hydroxyl-covered (0001) face of alpha-Al2O3 with 15.3 bridged OH groups/nm², band of the C-C stretch of CH bonded to two C and Hf (mixed with the bend of CH bonded to two C and Hf; C-C stretch of CH3 bonded to C; the 4th highest in wavenumber of 4 such; one mode per cell) at the reacting site after the step O-H* + Hf(MeCp)2Me(OMe) → O-Hf(MeCp)2(OMe)* + CH4, A_cell = 1.4 nm² by DFT-PBEsol (remark: the product may have lower forms) -> mean length of the stretching bonds 1.416 Å
amorphous HfO2 with a surface OH density of 6.7 nm⁻², band of the O-H stretch of weakly hydrogen-bonded OH bonded to two Hf (the higher in wavenumber of 2 such; 2 modes per cell) at the reacting site before the step O-H* + O-HfCl3* → (O)2HfCl2* + HCl (earlier: HfCl4 binds at O-H and loses Cl as HCl), A_cell = 1.2 nm² by DFT-PBEsol (remark: one small patch, and a learned potential made the glass) -> mean length of the stretching bonds 0.976 Å
Ru(0001), with a quarter layer of O in hcp hollows (2×2), band of the W-O stretch of O bonded to Ru and W (one mode per cell) at the reacting site after the step WF6 → WF5* + F*, A_cell = 1.0 nm² by r2SCAN+rVV10 (remark: the product may have lower forms) -> mean length of the stretching bonds 1.768 Å, Cartesian force constant between the bond's two atoms (along the bond) 33.0 eV/Å²
amorphous SiO2 with a surface OH density of 4.1 nm⁻², band of the antisymmetric C-H stretch of CH3 bonded to C (2 modes per cell) at the reacting site after the step O-H* + O-Si(nPr)Cl2* → (O)2Si(nPr)Cl* + HCl (earlier: Si(nPr)Cl3 binds at O-H and loses Cl as HCl), A_cell = 1.5 nm² by rev-vdW-DF2 (remark: one small patch, and a learned potential made the glass; the product may have lower forms) -> mean length of the stretching bonds 1.102 Å
H-terminated Si(100)-(2×1) (one H per dimer atom), band of the B-H stretch of BH bonded to B and Si (one mode per cell) at the reacting site after the step Si-H* + B2H6 → Si-B2H5* + H2, A_cell = 1.2 nm² by DFT-PBEsol (remark: the product may have lower forms) -> mean length of the stretching bonds 1.203 Å
hydrogen-terminated Si0.5Ge0.5(100) (2×1 reconstruction, one hydrogen atom at each end of every dimer), band of the antisymmetric C-H stretch of CH3 bonded to C (6 modes per cell) at the reacting site after the step Si-H* + Hf(NEtMe)4 → Si-Hf(NEtMe)3* + HNEtMe, A_cell = 1.2 nm² by DFT-PBEsol (remark: one random arrangement of the alloy; the product may have lower forms) -> mean length of the stretching bonds 1.103 Å
β-Si3N4(0001) covered with NH2 (6.0 nm⁻²) and NH (6.0 nm⁻²), band of the Si-N stretch of NH bonded to Mo and Si (mixed with the Si-N stretch of NH2 bonded to Si; Mo-N stretch of NH bonded to Mo and Si; one mode per cell) at the reacting site after the step N-H* + Mo(NtBu)2(NMe2)2 → N-Mo(NtBu)2(NMe2)* + HNMe2, A_cell = 1.5 nm² by r2SCAN+rVV10 (remark: the product may have lower forms) -> mean length of the stretching bonds 1.730 Å, Cartesian force constant between the bond's two atoms (along the bond) 16.9 eV/Å², share of the named motion in the band 50 %
(10-10) surface of AlN with one NH2 group bonded to each outermost aluminum and one hydrogen atom to each outermost nitrogen, band of the antisymmetric N-H stretch of hydrogen-bonded NH2 bonded to Al (one mode per cell) at the reacting site before the step N-H* + N-Hf(NH2)3* → (N)2Hf(NH2)2* + NH3 (earlier: HfCl4 binds at N-H and loses Cl as HCl, then NH3 replaces the grafted group's Cl with NH2, releasing HCl (three times)), A_cell = 0.9 nm² by r2SCAN+rVV10 -> mean length of the stretching bonds 1.015 Å, Cartesian force constant between the bond's two atoms (along the bond) 40.6 eV/Å²
clean Al(111), band of the antisymmetric N-C stretch of CH3 bonded to N (one mode per cell) at the reacting site after the step SiMe3(NMe2) → SiMe3* + NMe2*, A_cell = 1.1 nm² by DFT-PBEsol (remark: the product may have lower forms) -> mean length of the stretching bonds 1.443 Å
bare amorphous InGaZnO4, band of the Al-O stretch of O bonded to Al, Ga and Zn (mixed with the Ga-O stretch of O bonded to Al, Ga and Zn; skeletal bend at Zn bonded to five O; one mode per cell) at the reacting site before the step AlMe2* → AlMe* + Me* (earlier: AlMe3 monomer dissociates at its bond to Me), 1.2 nm² cell by rev-vdW-DF2 (remark: one small patch, and a learned potential made the glass) -> mean length of the stretching bonds 1.788 Å
bare W(110), band of the antisymmetric N-C stretch of CH3 bonded to N (mixed with the rock of CH3 bonded to N; the higher in wavenumber of 2 such; one mode per cell) at the reacting site after the step SiMe3(NMe2) → SiMe3* + NMe2*, 1.1 nm² cell by r2SCAN+rVV10 (remark: the product may have lower forms) -> mean length of the stretching bonds 1.473 Å, Cartesian force constant between the bond's two atoms (along the bond) 17.1 eV/Å², share of the named motion in the band 49 %
hexagonal La2O3(0001) hydroxylated to 10.0 OH groups per nm², band of the O-H stretch of OH bonded to three La (one mode per cell) at the reacting site after the step O-H* + HfCl4 → O-HfCl3* + HCl, A_cell = 1.2 nm² by r2SCAN+rVV10 (remark: one of several forms of this termination; the product may have lower forms) -> mean length of the stretching bonds 0.964 Å, Cartesian force constant between the bond's two atoms (along the bond) 49.1 eV/Å²